Simulation summary

When CeAsOSe2 in P21/m, no. 11 is calculated with DFT-r2SCAN, the principal EFG component V_zz at the As site is -12.5 ×10²¹ V/m², the EFG asymmetry parameter η at the As site is 0.10, the size of the As NMR quadrupolar coupling C_Q is 93.6 MHz, the highest As NQR frequency is 46.9 MHz, the principal EFG component V_zz at the O site is 0.81 ×10²¹ V/m² and the EFG asymmetry parameter η at the O site is 0.57.